We ran DFT (PBEsol) on Pt diffusion along the Cu(111)/Ti-terminated TiN(111) coincidence interface (4:3 coincidence cell, rotation angle 30°, TiN strained by -2.4% and -2.4%) (remark: the same calculation in r2SCAN missed its lab check; an idealized interface) and found that its relative stability of substitutional Pt (energy above the lowest-energy Pt state there) is 0.00 eV and its relative energy of the substitutional Pt–vacancy pair on Cu sites, referenced to the most stable Pt state there is 0.93 eV.